Computed values

According to r2SCAN-L, Sc₆Sn₂O [#164] has an average DOS within approximately ±0.2 eV of the Fermi level of 1.218 states/eV per atom.

At the GGA-PBEsol level, Mg2SeTe [I-42d] (+2.4% biaxial strain in the (001) plane) shows an energy difference ΔE with respect to the unstrained lattice of 3.528 meV/atom and an average in-plane normal stress (+ tensile, − compressive) of 0.773 GPa.

At the AM05 level, YCu2Sn [I4/mmm] (on the lattice of YRh2Sn) shows an average DOS within approximately ±0.2 eV of the Fermi level of 0.332 states/eV per atom and an average v_F of 7.178 10⁵ m/s.

At the GGA-PBEsol level, ScBiS₃ [#11] shows a m_e* of 0.71 m_0.

At the r²SCAN level, CdHg₂BeS₄ [#8] shows a directionally averaged hole effective mass (harmonic mean) of 0.313 m_0.

At the GGA-PBEsol level, Zr₂N [#136] shows a compression modulus of 188 GPa.

At the vdW-DF-cx level, Al₅P₄Sb [#160] (remark: doubtful: it includes the strain energy of another functional's geometry) shows an E_form of -0.46 eV per atom.

At the r²SCAN level, HfRuRhIn [#216] (remark: without LO-TO splitting) shows a highest-frequency Γ mode without LO–TO splitting of 200 cm⁻¹.

According to MS-B86bl, ErFe₂Si₂ [#139] has a spin polarisation in the vicinity of the Fermi level of -74.94 % and a maximum site-projected spin moment of 2.635 μB.

According to LDA (VWN), ScCu2Al3 [P6/mmm] has an average DOS within approximately ±0.2 eV of the Fermi level of 0.298 states/eV per atom.

According to HSE, B₂PAs [#115] (+3% [100]/[001] shear strain) has a calculated band gap of 1.60 eV.

At the HSE level, AlB2-type ZrB2 [P6/mmm] (-2.4% uniaxial strain along [1-100], other dimensions held) shows an average DOS within approximately ±0.2 eV of the Fermi level of 0.080 states/eV per atom, an energy difference ΔE with respect to the unstrained lattice of 11.86 meV/atom and a longitudinal stress in uniaxial tension (+) or compression (−) of -15.93 GPa.

At the optPBE-vdW level, TaIrGe [#189] (constrained to the TaNiGe lattice) shows an average DOS within approximately ±0.2 eV of the Fermi level of 0.789 states/eV per atom.

At the GGA-PBEsol level, V₃Rh₂Pt [#123] shows an average DOS within approximately ±0.2 eV of the Fermi level of 1.039 states/eV per atom, a Hill shear modulus of 124.3 GPa, a polycrystalline Young's modulus (Hill) of 322.0 GPa, an elastic stiffness constant C11 of 499.9 GPa, an elastic stiffness constant C12 of 107.5 GPa and an elastic stiffness constant C13 of 179.9 GPa.

At the HSE level, AuBiO₄ [#82] shows a calculated minimum direct energy gap of 2.528 eV.

According to GGA-PBEsol, MnCoTe [#216] (+3% strain along [111], no Poisson relaxation) (remark: without LO-TO splitting) has a highest-frequency Γ mode without LO–TO splitting of 242 cm⁻¹.